First-principles data

| Formula | Symmetry | System | Method | Remark | Result |
|---|---|---|---|---|---|
| amorphous InGaZnO4 of low density (5.53 g/cm³) | - | In atom (with a share of the trapped electrons; neighbours O at 2.16, 2.23, 2.28 and 2.42 Å; nearest metal In at 2.86 Å; 3.99 Å from the defect) at interstitial H (charge -1; as a hydroxyl; nearest metals Zn at 2.5 Å, Zn at 2.5 Å, In at 2.6 Å, Ga at 2.7 Å and Ga at 2.9 Å) | LAK on r²SCAN geometries | such values missed their lab check, which had only other elements; a learned potential made the glass; metals trap two of the electrons, and in HSE06 such forms are almost never as stable as charge +1; the sign means little, as η is near 1 | ¹¹⁵In quadrupolar coupling constant C_Q -240 MHz; quadrupolar asymmetry parameter η$_Q$ 0.98 |
| substitutional W at a site 2.5 Å below the Mo(111) surface | - | - | rev-vdW-DF2 | this method missed its lab check on pure metals | E$_f$(W_Mo) with respect to solid W and Mo 0.03 eV; solute segregation energy (zero at the corresponding site 5.2 Å deep, negative where this site is more stable) 0.01 eV |
| alpha-quartz SiO$_2$ | P3$_2$21 | $\mathrm{P_{O}}$, charge -1, atom: Si with 3 O at 1.64 to 1.66 Å and 1 P at 2.10 Å, 2.1 Å from the defect | HSE06 ΔSCF on r²SCAN geometries | such values missed their lab check; the frozen core may make Si's shifts 10 to 20% too large | ΔE$_B$(Si 2p) relative to the perfect crystal -2.31 eV |
| amorphous In-Ga-Zn oxide (In:Ga:Zn = 2:1:1) | - | O atom (bonded to 3 In and 1 Zn at 1.96 to 2.25 Å), defect-free, quenched sample 1 | r2SCAN meta-GGA | such values missed their lab check; a learned potential made the glass | ¹⁷O quadrupolar coupling constant C_Q 2.44 MHz; quadrupolar asymmetry parameter η$_Q$ 0.58 |
| O$_3$ at the OH-terminated 4H-SiC(0001) surface, one OH per topmost Si | - | undissociated, 1.02 molecules/nm² | r²SCAN+rVV10 | the gap nearly closes, so it's sensitive to the cell and method; an idealized termination | deformation energy of the surface 0.05 eV; adsorbate contribution to the deformation energy 0.00 eV; interaction energy between the distorted adsorbate and distorted surface -0.32 eV; adsorption energy contribution from nonlocal vdW correlation -0.13 eV; change in zero-point energy upon adsorption 0.02 eV; highest-frequency harmonic mode of the adsorbate 1172 1/cm |
| wurtzite GaN | P63mc | Nb on Ga's site, charge +2, atom: N with 1 Nb at 1.95 Å and 3 Ga at 2.03 Å, 1.9 Å from the defect | PBEsol ΔSCF on r²SCAN geometries | such values missed their lab check; less sure, as charge may have moved towards the hole | ΔE$_B$(N 1s) relative to the perfect crystal 1.18 eV |
| W on In's site with added H near the interface of amorphous Al2O3 on bixbyite In2O3(001) | - | 6.6 Å into the bixbyite In2O3 from interface 1 | HISS | one site in one model; the passivant doesn't stay bonded at the defect; an unsure charge correction; the same calculation in HSE06 missed its lab check | (+4/+3) charge-transition level measured from the valence-band top of bixbyite In$_2$O$_3$ 2.78 eV |
| anatase TiO2 with 2 Sc for Ti and 1 Mo for Ti in 8 formula units | - | lowest arrangement found, stress-free, space group Cm | r²SCAN+rVV10 | not checked against measurements | average Ti bond length 1.947 Å; minimum first-shell bond length R$_{min}$ of Ti 1.841 Å; CN_eff(Ti) 5.8; Δr$_{max}$(Ti) from the ideal site 0.13 Å; average Sc bond length 2.066 Å; minimum first-shell bond length R$_{min}$ of Sc 2.023 Å |
| Si–Ge bond cleavage in SiH(OH)$_2$-GeH$_3$ (a cluster model of SiGe) by HF in aqueous solution | - | associative attack at 1 molar etchant, with 3 more water molecules included explicitly | ωB97M-V/C-PCM//B3LYP-D4 | this method missed its lab check; the change with temperature is unreliable; ωB97M-V's barriers for Ge and SiGe are far above those from measured etch rates | log10 of the reaction rate per bond in 1/s from the Eyring equation at 80 °C with 1 M etchant 1.5 |
| fluorinated anatase TiO2(101), with 5.2 terminal F and 5.2 bridging F per nm² | - | surface Ti atom (bonded to 2 F and 4 O; 1.7 Å below the surface's top heavy atom; one of 6 alike) | r²SCAN+rVV10 | - | length of the shortest titanium–fluorine bond 1.74 Å; longest Ti–F bond length 1.99 Å; length of the shortest titanium–oxygen bond 1.93 Å; longest Ti–O bond length 2.07 Å |
| splitting of an adsorbed CO species into atomic C and atomic O, both adsorbed on Ru(0001) | - | - | harmonic transition-state theory on optB88-vdW//rev-vdW-DF2 | the same calculation in rev-vdW-DF2 missed its lab check on barriers | log10 of the forward rate coefficient in s⁻¹ at 200 °C -9.7; log10 of the forward rate coefficient in s⁻¹ at 300 °C -5.9; log10 of the forward rate coefficient in s⁻¹ at 400 °C -3.2; log10(k$_{rev}$/s⁻¹) at 300 °C, per site at unit coverages -6.3; log10 of the reactive uptake coefficient per gas-surface collision at T = 300 °C -4.6 |
| gas-phase reaction GaMe2(NHtBu) → GaMe2(NH2) + Me2C=CH2 | - | - | ωB97M(2)//PBE0-D3(BJ) | not checked against measurements | enthalpy of activation at 298 K (one step) 297.1 kJ mol⁻¹ |
| NH$_2$/NH-terminated β-Si$_3$N$_4$(0001) (6.0 NH$_2$ nm⁻², 6.0 NH nm⁻²) | - | band of the antisymmetric N-H stretch of weakly hydrogen-bonded NH2 bonded to Si (2 modes per cell) at the reacting site after the step N-MoF5* + N2H4 → N-MoF4(NHNH2)* + HF (earlier: MoF6 binds at N-H and loses F as HF; one surface proton had also moved), supercell cross-section 1.5 nm² | rev-vdW-DF2 | not checked against measurements; the product may have lower forms | infrared band strength per cell for out-of-plane polarisation 4.0 km/mol |
| gaseous SiClBr3 | - | name: tribromochlorosilane | r²SCAN-D4//ωB97X-D3(BJ) | - | adiabatic ionisation potential (AIP) 10.17 eV |
| elementary step SiClF* → SiCl* + F* on the Si termination of C54-TiSi$_2$(111) at 17.6 nm⁻² Si precoverage | - | cell cross-section 1.36 nm^2 | harmonic transition-state theory on r²SCAN+rVV10//rev-vdW-DF2 | the same calculation in rev-vdW-DF2 missed its lab check on clean surfaces' barriers; the surface itself rearranges; the layer rearranges into a lower form than its reference; an adsorbed state may be short-lived; the layer has a lower arrangement that the search missed; the search may have missed a lower arrangement of the layer | log10(k$_{rev}$/s⁻¹) at 300 °C, per site at unit coverages 5.6 |
| the gas-phase dissociative electron attachment e⁻ + AlH2(CF3) → AlH2 + CF3⁻ | - | - | B2GP-PLYP-D3(BJ)//ωB97X-D3(BJ) | not checked against measurements | E$_{th}$ (thermochemical, 0 K) 1.68 eV |
| *CH$_3$CH(CH$_2$)NC(CH$_3$)NCH(CH$_3$)CH$_3$ → *CH$_3$CH(CH)NC(CH$_3$)NCH(CH$_3$)CH$_3$ + *H on the Al/Co-terminated CoAl(110) facet | - | - | optB88-vdW//rev-vdW-DF2 | not checked against measurements; the program warned about an electronic state | ΔE of reaction with adsorbates at infinite separation -0.14 eV |
| freestanding rutile-type SnO$_2$ (P42/mnm) nanosheet with (100) faces and a thickness of 6 cation layers | - | clean surface | LDA on r²SCAN+rVV10 geometries | not checked against measurements | specific surface energy (mean of both faces) 1.54 J/m^2; energy relative to bulk rutile (P42/mnm) 485.9 meV per cation; absolute value of the vacuum-level discontinuity across the film 0.00 eV |
| surface reaction Ta(N(CH$_3$)$_2$)(NH)(ads) → Ta(NH)(ads) + N(CH$_3$)$_2$(ads) on N-terminated ε-TaN(10-11) | - | - | r²SCAN+rVV10//rev-vdW-DF2 | the same calculation in rev-vdW-DF2 missed its lab check | energy barrier for the surface reaction from the adsorbed initial state 0.88 eV |
| As$_2$Se$_3$ | C2/m | $\mathrm{Ru_{As}}$, Wyckoff position 4i, 6-fold coordinated by Se, average bond length 2.68 Å | r²SCAN+rVV10 | the spin is unsure | number of unpaired electrons in the +1 charge state 2; number of unpaired electrons in the 0 charge state 1; number of unpaired electrons in the -1 charge state 0.0; number of unpaired electrons in the -3 charge state 0.0; Ru site-projected magnetic moment inside the PAW augmentation sphere, defect charge +1 0.87 μB; Ru site-projected magnetic moment inside the PAW augmentation sphere, defect charge 0 0.61 μB |
| TiN(111) + 1 ML O (next-layer N sites) + 1/3 ML H (on O) | - | reaction O-H* + Mo(NMe2)4 → O-Mo(NMe2)3* + HNMe2 (Mo(NMe2)4 = tetrakis(dimethylamido)molybdenum), simulation cell cross-section 0.93 nm² | rev-vdW-DF2//r²SCAN+rVV10 | r2SCAN+rVV10 missed its lab check on barriers; a lower, reacted state exists; from a constrained structure, not a true saddle | E$_{TS}$ − E$_{IS}$, with the adsorbed state as initial state (IS) 0.17 eV |
| diamond-cubic Ge | Fd-3m | O on Ge's site, in its lowest form at each charge | r2SCAN meta-GGA | - | P$_{min}$ (q = -2, E$_F$ at VBM), lowest principal value of the elastic dipole tensor P$_{ij}$ (P > 0 for expansion) -13.2 eV; middle eigenvalue of the elastic dipole tensor, charge state -2, E$_F$ at the valence band maximum (positive for lattice expansion) 0.4 eV; largest principal value of the elastic dipole tensor in charge state -2 with the Fermi level at the VBM (positive for lattice expansion) 2.3 eV |
| TaF$_5$ + Si$_2$Cl$_6$ → Ta(SiCl$_3$)F$_4$ + SiCl$_3$F silylation transition state in the gas phase | - | singlet PES | ωB97X-D3(BJ) | - | magnitude of ν$_{imag}$ 105 1/cm; internuclear distance R(Ta–Cl) of the additional bond between the two reactant fragments 2.57 Å; Mayer bond index of the additional Ta–Cl bond joining the two reactants 0.50; Hirshfeld charge of the first reactant fragment 0.03 e |
| dissociation of adsorbed SiH$_2$CH$_3$ into adsorbed CH$_3$ and adsorbed SiH$_2$ on the Ru/Si-terminated (110) surface of CsCl-type RuSi | - | - | harmonic transition-state theory on r²SCAN+rVV10//rev-vdW-DF2 | the same calculation in rev-vdW-DF2 missed its lab check on barriers | log10 of the forward rate coefficient in s⁻¹ at 200 °C -1.0; log10 of the forward rate coefficient in s⁻¹ at 300 °C 1.4; log10 of the forward rate coefficient in s⁻¹ at 400 °C 3.1; log10(k$_{rev}$/s⁻¹) at 300 °C, per site at unit coverages 10.2 |